[hybrid DFT (HSE06)] an O vacancy with added 2 H near the interface of Al2O3 on GaN(0001), 0.8 Å into the amorphous Al2O3 from interface 1, the Ga face, (0001), of GaN against Al2O3 (remark: one site in one model; this method missed its lab check): Fermi contact coupling of 1H at the atom carrying the most spin, charge state +1 = 565.1 MHz
[r2SCAN+rVV10] (-111)-oriented monoclinic HfO2 with a bare surface, band of the symmetric C-H stretch of CH3 bonded to Si (the higher in wavenumber of 2 such; 2 modes per cell) at the reacting site after the step SiMe3Cl → SiMe3* + Cl*, lateral cell size 1.3 nm² (remark: not checked against measurements; the product may have lower forms): infrared intensity I⊥ (per cell, field perpendicular to the surface plane) = 1.9 km/mol
[DFT-PBEsol] α-quartz GeO2 [P3121, No. 152], chlorine interstitial defect (Cl_{i}), in the lowest-energy configuration along its migration path (remark: a rival form or path lies close; not checked against measurements): P_min (q = -1, EF at VBM), lowest principal value of the elastic dipole tensor Pij (P > 0 for expansion) = 5.5 eV, intermediate principal double-force moment of the defect (elastic dipole, positive = expansive), charge -1, Fermi level at the top of the valence band = 6.4 eV, largest elastic dipole eigenvalue at charge -1, Fermi energy at the valence-band maximum (positive if the lattice expands) = 10.3 eV
[HSE06 on r2SCAN geometries] a-InGaO (In:Ga = 1:1), H atom (neighbours Ga at 1.56 Å (which has 3 O), Ga at 2.08 Å (4 O); nearest O at 2.39 and 2.51 Å) at an O vacancy with one H 3.0 Å away (charge +1; as H on metal; the missing O was bonded to 2 In and 2 Ga; the metals nearest to the vacant site are In at 2.2 Å, Ga at 2.4 Å, Ga at 2.4 Å, In at 2.8 Å and Ga at 3.4 Å) (remark: such values missed their lab check, which had only other elements; a learned potential made the glass): ²H quadrupolar coupling constant (C_Q) = 0.077 MHz, asymmetry parameter of the nuclear quadrupole interaction = 0.21
[HSE06 on r2SCAN geometries] a-InGaO (In:Ga = 2:1), O atom (bonded to 3 In and 1 Ga; 3.15 Å from the defect) at an O vacancy (charge +2; the missing O was bonded to 2 In and 2 Ga; nearest metals In at 2.1 Å, Ga at 2.2 Å, In at 2.2 Å, Ga at 2.5 Å and Ga at 3.7 Å) (remark: such values missed their lab check; a learned potential made the glass): ¹⁷O quadrupolar coupling constant C_Q = 2.06 MHz
[HISS] an O vacancy near the interface of amorphous La2O3 on amorphous SiO2, 2.4 Å into the amorphous La2O3 from interface 1, at a site bonded to 3 La, Fermi level at the VBM of amorphous La2O3, against O2 molecules (remark: one site in one model; a lower structure may be missing; not checked against measurements): ΔHf (q = +2) = -2.18 eV
[RPBE ΔSCF on r2SCAN+rVV10 geometries] TiN(111) slab capped by a complete O plane in place of the next N plane, with one O–H bond per three capping O atoms, N atom (in C11H24HfN3, which has no bond to the surface; bonded to 2 C and Hf; one of 2 alike) of reacted HfCp(NMe2)3 (turned into C11H24HfN3 (with H from the slab, with no bond to the surface)), adsorption density 0.62 nm⁻² (remark: not checked against measurements; an idealized termination; other products may be lower; the hole is probably overscreened in this small cell; a charge-transfer final state, so the main line may lie higher): core-level N 1s binding-energy shift (relative to N bonded to 2 C and Hf in gaseous HfCp(NMe2)3, a mean over 3 such atoms, after adding the adsorbate-free surface's work function) = 0.21 eV
[rev-vdW-DF2] single zirconium adatom on the clean (001) face of tetragonal W2N isostructural with β-Mo2N (remark: the surface is metastable, as it has a lower form): dTS(ad–N), shortest, lowest-barrier hop = 2.54 Å, height above the topmost atom of the clean surface at the saddle point of the lowest-barrier hop = 1.75 Å, atoms-in-molecules (AIM) charge at the saddle point of the minimum-barrier hop = 0.81 e, absolute Hirshfeld spin moment of the adatom at the saddle point of the easiest hop = 0.00 μ_B
[rev-vdW-DF2//r2SCAN+rVV10] B2H6 on the (101) surface of α-cristobalite SiO2 carrying 4.9 F atoms per nm², molecular adsorption, coverage 0.61 nm⁻² (remark: not checked against measurements): adsorption energy E_ads (negative = exothermic) = -0.22 eV
[DFT (r2SCAN)] an O vacancy with added 2 H near the interface of amorphous SiO2 on amorphous InGaZnO4, 3.1 Å into the amorphous InGaZnO4 from interface 2 (remark: one site in one model; a lower structure may be missing; the passivant doesn't stay bonded at the defect; an unsure charge correction; not checked against measurements): binding energy (positive if bound) relative to 2 separate atoms of interstitial H 6.0 Å into the amorphous InGaZnO4, Fermi level at the VBM of amorphous InGaZnO4 = -0.58 eV, interstitial-H binding energy (positive if bound) relative to 2 separate H_i 6.0 Å into amorphous InGaZnO4, Fermi energy at the a-InGaZnO4 gap center = -0.58 eV
[hybrid DFT (HSE06)] rutile TiO2 [P42/mnm, No. 136], titanium-site nickel (Ni_{Ti}), charge +2, spin 1, about Cs symmetry, nucleus: O with 1 Ni at 1.86 Å and 2 Ti at 2.20 to 2.22 Å, with the most spin, mean of 2 alike (remark: a lower, rearranged state exists; the ground state is unsure): smallest-magnitude principal value of the ¹⁷O hyperfine tensor = 33.2 MHz, principal component of A(¹⁷O) with the second-largest magnitude = 42.2 MHz, largest-magnitude principal value of the ¹⁷O hyperfine tensor = -159 MHz, core correction A1c to the ¹⁷O Fermi-contact hyperfine coupling = 60.2 MHz
[r2SCAN ΔSCF on r2SCAN+rVV10 geometries] bare a-Al2O3, O atom (bonded to H and C, and to Al of the surface) of intact adsorbed EtOH, adsorption density 0.90 nm⁻² (remark: not checked against measurements; one small patch, and a learned potential made the glass; at best metastable, as a reacted form is lower): ΔEB(O 1s) relative to O bonded to H and C in gas-phase EtOH = 1.75 eV, initial-state part of the O 1s shift (relative to O bonded to H and C in gaseous EtOH) = 2.95 eV, final-state (screening) part of the O 1s shift (relative to O bonded to H and C in gaseous EtOH) = -1.20 eV
[transition-state theory on HSE06-D3(BJ)//r2SCAN+rVV10] β-ZrF4(100), ligand transfer F* + SiHCl(CH3)2 → H* + SiFCl(CH3)2, which hands H to a top Zr atom (originally bonded to 6 F), 1.54 nm² cell (remark: r2SCAN+rVV10 missed its lab check on barriers; a lower path may exist; the products lie above the transition state): log10(rate/s⁻¹) per free site, from the gas at 1 Torr and 150 °C = -3.9, log10(rate/s⁻¹) per free site, from the gas at 1 Torr and 250 °C = -3.3, log10(rate/s⁻¹) per free site, from the gas at 1 Torr and 350 °C = -2.8, log10 of the rate constant (s⁻¹) from the adsorbed state at 150 °C = 0.8, log10 of the rate constant (s⁻¹) from the adsorbed state at 250 °C = 2.9, log10 of the rate constant (s⁻¹) from the adsorbed state at 350 °C = 4.3
[DFT (r2SCAN)] a-GaZnO (Ga:Zn = 1:1), Ga atom (bonded to 4 O; 2.58 Å from the defect) at interstitial H (charge +1; as a hydroxyl; nearest metals Zn at 2.5 Å, Ga at 2.5 Å, Ga at 2.5 Å, Ga at 2.6 Å and Zn at 2.8 Å) (remark: not checked against measurements; a learned potential made the glass; includes a lasting rearrangement of the glass; without the cell's charged background, about 0.2 eV higher per unit of positive charge; with the core hole its sign may differ): initial-state contribution to the Ga 1s binding energy shift from the average over Ga atoms in the defect-free film = 0.23 eV, initial-state contribution to the Ga 1s binding energy shift, referenced to the same atom with no defect present = 0.03 eV
[optB86b-vdW on r2SCAN geometries] Ti2AlN [P63/mmc, No. 194], vacancy-assisted iron migration, substituting for Al, as a complex with a vacant Al site (remark: not checked against measurements; activation energies built on it missed their lab check): barrier to migration parallel to the (001) plane = 0.77 eV, maximum saddle-point energy of the dopant-moving jumps, with the lowest dopant–vacancy pair as zero = 0.66 eV
[hybrid DFT (HSE06)] BiSbTe3 [P2/m, No. 10], antimony-site manganese (Mn_{Sb}), alloy with an ordered atomic arrangement (remark: this charge state isn't settled): closest manganese–tellurium distance, charge state -1 = 2.92 Å, Mn displacement from the ideal lattice site, charge state -1 = 0.09 Å